Calculated properties

According to HSE06-D3//r2SCAN+rVV10, O₃ on aminated monoclinic HfO₂(001) bearing 3.8 nm⁻² bridging NH₂ and 3.8 nm⁻² bridging OH (intact molecule, surface coverage 0.95 nm^-2) (remark: not checked against measurements; the surface is metastable, as it has a lower form; at best metastable, as a reacted form is lower in r2SCAN+rVV10; a bond of the surface opens) has an E_ad (negative values indicate attraction to the surface) of -1.23 eV.
According to HISS + transition-state theory with r2SCAN prefactors, amorphous indium gallium zinc oxide (In:Ga:Zn = 3:2:1 in atomic ratio) with interstitial hydrogen (N = 174 atoms, sample 7) (remark: a learned potential made the glass; the activation energy is too high, to judge by measurements) has an E_a(D) of the defect (q = +1, 100–400 °C) of 1.39 eV and a log10 of the diffusion pre-exponential factor D_0 in cm²/s, charge state +1, 100 to 400 °C of -1.1.
At the transition-state theory on rev-vdW-DF2//r2SCAN+rVV10 (no better than guessing on published processes) level, the initial uptake of bis(ethylcyclopentadienyl)ruthenium after the inhibitor dichlorodimethylsilane (100 Pa; a full layer wherever it stays) on clean TiN(100) vs. amorphous Si₃N₄ (4.3 NH₂/nm², 4.3 NH/nm²) (precursor partial pressure 10 Pa) (remark: this method missed its lab check on sticking probabilities; first steps on ideal surfaces, not a film's selectivity; one patch of a glass that a learned potential made; the limits are for a further step that takes 1 s or no time; the slab has a lower form; this approach missed its lab check on selectivity; uptake on Si3N4 may be too high; uptake on TiN(100) may be too high) shows a lower-bound log₁₀ uptake-rate ratio, TiN(100)/Si₃N₄, at 150 °C of 36.1, a lower-bound log₁₀ uptake-rate ratio, TiN(100)/Si₃N₄, at 250 °C of 29.3, a lower-bound log₁₀ uptake-rate ratio, TiN(100)/Si₃N₄, at 350 °C of 24.7, an upper bound of the log10 uptake-rate ratio of TiN(100) to Si₃N₄ at 150 °C of 39.9, an upper bound of the log10 uptake-rate ratio of TiN(100) to Si₃N₄ at 250 °C of 32.4 and an upper bound of the log10 uptake-rate ratio of TiN(100) to Si₃N₄ at 350 °C of 27.3.
According to transition-state theory on rev-vdW-DF2//r2SCAN+rVV10, the reaction Al(CH3)3(g) + H* → Al(CH3)2* + CH4(g) (exchange with a surface group; the molecule's C atom bonds to the surface group's H atom, and the rest of the molecule stays on the surface) at a surface Ga atom on H-covered GaN(0001) surface (0.75 ML H coverage, 1.05 nm² surface cell) (remark: not checked against measurements; other bonds change too) has a log10 r (r in s⁻¹ per free site), from the gas phase at 1 Torr and 700 °C of -3.5, a log10 r (r in s⁻¹ per free site), from the gas phase at 1 Torr and 900 °C of -2.9 and a log10 r (r in s⁻¹ per free site), from the gas phase at 1 Torr and 1100 °C of -2.5.
According to ωB97X-D3(BJ), the reactant complex of the gas-phase protolysis Ni(acac)2 + N2H4 → Ni(NH2NH)(acac) + Hacac (triplet; Hacac: acetylacetone (enol), acac: acetylacetonate) has a r(H–O) for the bond made in the reaction of 2.08 Å and a bond order (Mayer) of the H–O bond formed on going from reactants to products of 0.04.
According to r2SCAN+rVV10, wurtzite AlN with 50% Sc on the cation sublattice, the Sc atoms occupying only every other basal plane (Al₂₄Sc₂₄N₄₈ supercell, cell relaxed to zero stress, no domain walls) has an e31 piezoelectric coefficient of -0.58 C/m², an e15 piezoelectric coefficient of -0.31 C/m² and an e31,f piezoelectric coefficient of a substrate-clamped film of -1.87 C/m².
According to DFT (r2SCAN), Si replacing Co at the Σ11 (113)[11̄0] STGB in fluorite-structure CoSi₂ (a single antisite in a boundary cell of area 0.94 nm²) (remark: not checked against measurements; the host has moments that may be an artifact; the fracture surfaces are metastable) has a Rice-Wang change in reversible work of separation per antisite atom (negative if embrittling), with no redistribution of the antisite atom after cleavage of -1.21 eV, a change in the work of separation per area (antisite atom left where the cleavage finds it) of -0.21 J/m² and a free-surface segregation energy from a substitutional site in bulk CoSi2 (negative if bound) (antisite atom left where the cleavage finds it) of -1.10 eV.
According to DFT (LDA), strontium- and germanium-codoped wurtzite AlN, with 12.5% and 12.5% of cation sites occupied, respectively (zero pressure, one Al₃₆Sr₆Ge₆N₄₈ SQS) (remark: not checked against measurements) has a lattice parameter a of 3.192 Å and a c of 5.113 Å.
At the r2SCAN+rVV10 level, the etch step (*O)3SiF + HF(g) + iPrOH(g) → (*O)2SiF2 + *OH + CH3(CH(CH3)(OH))(g) (HF breaking the Si-O back bond, with iPrOH as the proton's relay) on α-cristobalite SiO2(101) with 4.9 single silanols per nm² (1.63 nm² cell) (remark: this method missed its lab check on barriers; a higher saddle may lie on the way; a lower path may exist) shows an E_a (from the adsorbed state) of 1.39 eV, a transition-state energy minus the sum of the isolated reactant energies of -0.12 eV and an energy barrier for the back reaction from the adsorbed product complex of 0.60 eV.
At the hybrid DFT (HSE06) level, a boron-for-silicon substitution (B_Si) in 4H-silicon carbide in P6₃mc (4H polytype, charge 0, spin 1/2, on the hexagonal site of Si, about Cs symmetry, nucleus: B with 3 C at 1.65 to 1.66 Å, part of the defect, 2.41 Å from the atom with the most spin) shows a nuclear quadrupole coupling constant of ¹¹B of 3.81 MHz, an EFG asymmetry (V_xx − V_yy)/V_zz of 0.01, a Voronoi spin population of the atom of 0.026 electrons, a N_s↑ − N_s↓ in the atom's PAW sphere of -0.001 electrons and a N_p↑ − N_p↓ in the atom's PAW sphere of 0.003 electrons.
According to HSE06 on r2SCAN geometries, an O atom (bonded to 1 In and 2 Ga; to 2 In and 2 Ga without the defect; 2.82 Å from the defect) at an O vacancy holding one H (charge -1; as H on metal; the missing O was bonded to 3 In and 1 Zn; nearest metals Zn at 1.6 Å, In at 2.0 Å, In at 2.3 Å, In at 2.5 Å and Ga at 3.6 Å) in amorphous InGaZnO4 (remark: such values missed their lab check; a learned potential made the glass; metals trap two of the electrons, and in HSE06 such forms are almost never as stable as charge +1) has a C_Q(¹⁷O) of -3.57 MHz.
At the DFT (r2SCAN) level, a hydroxyl's H at interstitial H (charge +1) in amorphous phase of In-Ga-Zn-O with 2:1:1 cation stoichiometry (remark: such values missed their lab check, which had only other elements; a learned potential made the glass; some sites aren't minima in HSE06; some sites include a lasting rearrangement of the glass) shows a magnitude of the ²H NQCC C_Q, 27-site average of 0.228 MHz, a smallest ²H NMR quadrupolar coupling magnitude C_Q in a set of 27 sites of 0.142 MHz, a maximum magnitude of the ²H quadrupolar coupling constant C_Q over 27 sites of 0.299 MHz, a 1σ spread in the magnitude of C_Q(²H) across 27 sites of 0.050 MHz, a mean magnitude of the ²H quadrupolar coupling constant C_Q over the 6 sites whose O is bonded to 2 In and 1 Zn of 0.232 MHz and a size of the quadrupole coupling C_Q of ²H (mean over the 7 sites where its O is bonded to 3 In) of 0.260 MHz.